Within DFT (r2SCAN), hexagonal Li₃As in P6₃/mmc, #194 is found to have a computed band gap of 1.05 eV. The (121) surface of FeIr4 in I4/m was studied in RPBE, where its adsorption energy of O by RPBE equals 0.53 eV, its adsorption energy of C by RPBE equals 1.50 eV and its adsorption energy of C less that of O by RPBE equals 0.97 eV. Within RPBE, orthorhombic BaAg in Pnma, #62 (remark: +3.34 eV and +3.84 eV on other faces) is found to have an adsorption energy of C by RPBE of 3.58 eV. C49 ZrSi₂ was studied in DFT (r2SCAN), where its shear modulus equals 101 GPa and its Young's modulus equals 241 GPa. When it is measured, the Young's modulus is 234.8 GPa (orthorhombic). A neutral nitrogen monovacancy in orthorhombic MnZr₂N₃ in Immm, #71 was studied in DFT (r2SCAN), where its change of the net moment by a vacancy equals 0.00 μB. tetragonal Nb₈Rh₂₃Ir in P4/mmm, #123 was studied in DFT (r2SCAN), where its net magnetic moment equals 0.00 μB/atom. Within DFT (r2SCAN), a (210)-oriented cubic LaIrSi surface in P2₁3, #198 is found to have a surface energy of 1.46 J/m2. monoclinic SiTeS in P2₁/c, #14 was studied in DFT (r2SCAN), where its net magnetic moment equals 0.00 μB/atom. The nitrogen self-interstitial in cubic YZr₃N₄ in Pm-3m, #221 was studied in DFT (r2SCAN), where its binding energy of one added N atom equals -2.12 eV, its volume that one added N atom takes up equals 14.1 Å³ and its change of the cell's net moment with one N atom added equals 0.00 μB. rhombohedral LuGa(BO₃)₂ in R-3, #148 was studied in a search for surface states (r2SCAN), where its computed reach of empty surface states into the gap equals 0.35 eV, its computed reach of filled surface states into the gap equals 0.51 eV and its computed part of the gap that surface states fill equals 0.86 eV. hexagonal Sc₂Tc₃Fe in P6₃/mmc, #194 was studied in DFT (r2SCAN), where its elongation of the equilibrium shape equals 1, its flatness of the equilibrium shape equals 1.05, its share of the equilibrium shape on its main form of face equals 26 %, its mean surface energy of the equilibrium shape equals 2.353 J/m², its formation energy of a 5 nm particle equals 0.013 eV per atom and its sphericity of the equilibrium shape equals 0.98. Within DD-RSH-CAM with spin-orbit coupling, tetragonal Ga₂GeSe in I-42d, #122 is found to have a computed excess of the least direct gap over the band gap by DD-RSH-CAM of 0.00 eV. Within DFT (r2SCAN), monoclinic CuBSeS in Cc, #9 is found to have a formation energy of -0.31 eV/atom. Na2CeMnO4 in I-4m2 was studied in r2SCAN+U, where its computed band gap equals 1.33 eV. orthorhombic NiFeSiO₄ in Pnma, #62 was studied in r2SCAN+U, where its density equals 4.61 g/cm³ and its energy above competing phases equals -3 meV/atom. cubic MgSc₂O₄ in Fd-3m, #227 was studied in PBE0, where its formation energy equals -3.44 eV/atom. orthorhombic Ca₂₃Hf₄SnO₃₂ in Amm2, #38 was studied in r2SCAN0, where its computed band gap equals 4.57 eV. Within G₀W₀@r2SCAN, monoclinic CaPb₂O₂Br₂ in C2/m, #12 is found to have a computed band gap by G0W0 of 3.90 eV. Interstitial gallium in triclinic TeSe in P1, #1 was studied in a hydrogen-like model (on r2SCAN+rVV10's band mass) (remark: a hydrogen-like estimate), where its defect's donor level by HSE06, below the conduction-band bottom equals 0.00 eV. Within r2SCAN+DMFT at 300 K with a fixed double counting, monoclinic Co₈Ni₃ in C2/m, #12 (double counting: fixed, kelvin: 300) is found to have a magnetic ions' share of the states at the poorer edge of the gap by DMFT, taken as 0 if there is no gap or a wide band sets it of 0.00 %. Within DFT (r2SCAN), a (001)-oriented tetragonal FeNi₃Be₂ surface in P4/mmm, #123 is found to have a surface energy of 2.75 J/m2. MgGeBr4 in P2/m was studied in r2SCAN+rVV10, where its volume equals 27.9 Å³/atom. Within DFT (r2SCAN), rhombohedral Ti₁₂Ga₈N₃ in R32, #155 (no spin) is found to have a volume of 13.9 Å³/atom. a (110)-oriented monoclinic CaAu₆ surface in C2/c, #15 was studied in DFT (r2SCAN), where its surface energy equals 0.89 J/m2. Within DFT-LDA, a dilute Co impurity in trigonal Zr₆CN in P-31c, #163 is found to have a heat of solution of Co of -0.49 eV, a heat of solution of Co at saturation of 0.52 eV and a change of volume by one atom of Co of 5.1 Å³. Nd2PdSb4 in P-4m2 was studied in r2SCAN+rVV10, where its bulk modulus equals 73 GPa. Within r2SCAN+rVV10, monoclinic LiBaMg₁₁ in C2/m, #12 is found to have a volume of 25.0 Å³/atom. The (110) surface of CsOs2O6 in Fd-3m was studied in r2SCAN+rVV10, where its surface energy equals 1.03 J/m2. Within DFT (r2SCAN), hexagonal Ru₄Rh₃ in P6₃/m, #176 is found to have a shear modulus of 159 GPa and a Young's modulus of 407 GPa. Within DFT (r2SCAN), the (010) surface of Ba3Pd2Bi3 in Cmcm is found to have an adsorption energy of whole CO2 in r2SCAN of -1.37 eV. Within DFT (r2SCAN), a (001)-oriented orthorhombic ZrTa₃B₄ surface in Pmm2, #25 is found to have an adsorption energy of whole H2O in r2SCAN of -1.14 eV. a (111)-oriented cubic NaIn surface in Fd-3m, #227 was studied in DFT (r2SCAN), where its surface energy equals 0.39 J/m2.